Simulation summary

Calculations on struvite-type TlMgAsO₄·6H₂O with r2SCAN+rVV10 yield a ⟨q_Bader⟩(Tl) of 0.83 e, a ⟨q_Bader⟩(Mg) of 1.78 e, a ⟨q_Bader⟩(H) of 0.64 e, a ⟨q_Bader⟩(As) of 2.80 e and a ⟨q_Bader⟩(O) of -1.31 e.
With r2SCAN, we obtain for EuGa2 (space group Imma) a ⟨q_Bader⟩(Eu) of 1.19 e and a ⟨q_Bader⟩(Ga) of -0.59 e.